Computed values

FeTe (P63/mmc, no. 194) by DFT (PBE) (remark: not the ground state) → density of states within about 0.2 eV of the Fermi level 1.999 states/eV per atom